DFT results

1. CoPt2Cu3 [Pmmm], +1% biaxial strain in the (001) plane: DFT (r2SCAN) net moment 0.43 μB/atom
2. HfFeNi6 [P4/mmm, #123], +2% [001] uniaxial strain, lateral dimensions fixed: DFT-PBEsol net moment 0.60 μB/atom
3. NpSb (neptunium antimonide) [Fm-3m, #225]: PBEsol+SOC net moment 1.74 μB/atom
4. UAl3 (uranium trialuminide) [Pm-3m, #221]: TM (remark: not the ground state) net moment 0.60 μB/atom
5. CoAg [R-3m, #166], biaxially strained by +0.8% in the (0001) plane: DFT (LDA) net moment 0.81 μB/atom
6. Ti3Cu2In3 [P-62m], +1.6% biaxial strain in the (0001) plane, other dimensions held: DFT (r2SCAN) net moment 0.13 μB/atom
7. YFeO3 (yttrium orthoferrite) [R-3c, #167]: DFT-PBEsol net moment 0.54 μB/atom
8. Mn4NiC2As [P-6m2, #187], biaxially strained by -0.8% in the (11-20) plane: DFT-PBEsol net moment 1.02 μB/atom
9. U2RhIn8 [P4/mmm]: TM (remark: not the ground state) net moment 0.48 μB/atom
10. CoNiFe6 [Cmmm, #65], [010]–[100] shear strain: +2.25%: DFT (r2SCAN) net moment 2.34 μB/atom
11. B2 ErZn [Pm-3m], on the lattice of YZn: DFT (r2SCAN) net moment 1.44 μB/atom
12. SrMnSn [P4/nmm]: HSEsol net moment 0.00 μB/atom
13. IrCo7 [Fm-3m]: DFT (r2SCAN) net moment 1.77 μB/atom
14. LaCo4Si [Cmmm]: DFT (r2SCAN) net moment 0.80 μB/atom
15. MnPdSeS3 [Cm, #8]: r2SCAN+rVV10 net moment 0.49 μB/atom
16. WFePt6 [P4/mmm]: vdW-DF-cx net moment 0.00 μB/atom